We ran DFT-HSE06 on Cu5 In1 (space group C2/m) (+1.5% (001) biaxial strain) and found that its average DOS within approximately ±0.2 eV of the Fermi level is 0.244 states/eV per atom, its strain energy is 3.586 meV atom⁻¹ and its mean biaxial stress (tension positive) is 2.753 GPa.
We ran DFT-PBEsol on TiNi2Si2 (space group I4/mmm) (at 10 GPa) and found that its average DOS within approximately ±0.2 eV of the Fermi level is 0.724 states/eV per atom.
When Pt2 Ta5 (space group I4/mmm) is calculated with DFT-r2SCAN, the average DOS within approximately ±0.2 eV of the Fermi level is 0.812 states/eV per atom.
We ran DFT-HSE06 on MoRu3 (space group P63/mmc) and found that its average DOS within approximately ±0.2 eV of the Fermi level is 0.736 states/eV per atom.
When C11b Cr2Al (space group I4/mmm) (uniaxial [100] strain of +2%, laterally clamped) is calculated with DFT-HSE06, the average DOS within approximately ±0.2 eV of the Fermi level is 0.465 states/eV per atom, the mean Fermi speed is 4.888 10⁵ m/s, the strain energy is 6.325 meV atom⁻¹ and the longitudinal stress in uniaxial tension (+) or compression (−) is 7.873 GPa.
When B3 C1 Mo6 (space group Amm2) (-0.5% (001) biaxial strain) is calculated with DFT-r2SCAN, the average DOS within approximately ±0.2 eV of the Fermi level is 0.473 states/eV per atom.
When As2 La1 Ti1 (space group R-3m) is calculated with rMS-RPBEl, the average DOS within approximately ±0.2 eV of the Fermi level is 0.594 states/eV per atom and the mean Fermi speed is 3.899 10⁵ m/s.
When InS (space group F-43m) is calculated with rev-vdW-DF2, the average DOS within approximately ±0.2 eV of the Fermi level is 0.591 states/eV per atom, the mean Fermi speed is 4.572 10⁵ m/s and the energy per atom referenced to the R-3m structure is 274.4 meV atom⁻¹.
We ran BLYP on Ir3 V1 (space group Pm-3m) and found that its average DOS within approximately ±0.2 eV of the Fermi level is 0.628 states/eV per atom and its mean Fermi speed is 4.467 10⁵ m/s.
When La2 Pt1 Se1 (space group R-3m) is calculated with r²SCAN+SOC, the average DOS within approximately ±0.2 eV of the Fermi level is 0.517 states/eV per atom and the mean Fermi speed is 2.398 10⁵ m/s.
When β-tungsten monoboride is calculated with DFT-r2SCAN, the average DOS within approximately ±0.2 eV of the Fermi level is 0.374 states/eV per atom and the mean Fermi speed is 6.866 10⁵ m/s.
When Au3 In1 Sc4 (space group R-3m) (-2% (10-10) biaxial strain) is calculated with DFT-HSE06, the average DOS within approximately ±0.2 eV of the Fermi level is 0.487 states/eV per atom, the strain energy is 8.182 meV atom⁻¹ and the mean biaxial stress (tension positive) is -3.328 GPa.
We ran DFT-HSE06 on Cr2 Ir1 (space group Cmcm) (shear strain of +3.38% between the [100] and [010] directions) and found that its average DOS within approximately ±0.2 eV of the Fermi level is 0.534 states/eV per atom, its strain energy is 6.013 meV atom⁻¹ and its tangential stress is 4.561 GPa.
When C5 Si3 Ti1 W1 (space group P3m1) (uniaxial strain ∥ [11-20]: -1.6%) is calculated with SCAN+rVV10 (remark: doubtful: the cells may differ in a second way, such as a distortion that only some of them made, so their differences needn't come from the stated change), the average DOS within approximately ±0.2 eV of the Fermi level is 0.228 states/eV per atom, the strain energy is 0.379 meV atom⁻¹ and the longitudinal stress in uniaxial tension (+) or compression (−) is -4.289 GPa.
When ordered TiVGe0.5Si0.5 (space group P4mm) is calculated with OFR2, the average DOS within approximately ±0.2 eV of the Fermi level is 0.566 states/eV per atom.
We ran r²SCAN+SOC on As1 Zr3 (space group Pm-3n) and found that its average DOS within approximately ±0.2 eV of the Fermi level is 1.192 states/eV per atom.